Simulation summary

| compound | space group | system | theory | remark | initial-state chemical shift of the Hf 4f binding energy with respect to the defect-free host, averaged over 2 atoms located 2.6 Å from the center of the defect [eV] | initial-state chemical shift of the Hf 4f binding energy with respect to the defect-free host, averaged over 2 atoms located 3.0 Å from the center of the defect [eV] | initial-state chemical shift of the Hf 4f binding energy with respect to the defect-free host, averaged over 2 atoms located 3.3 Å from the center of the defect [eV] |
|---|---|---|---|---|---|---|---|
| monoclinic HfO2 | P21/c | interstitial Ir, charge +3 | r2SCAN meta-GGA | such values missed their lab check, which had only other elements; the frozen core may make Hf's shifts 10 to 20% too large | 0.58 | 0.80 | 0.55 |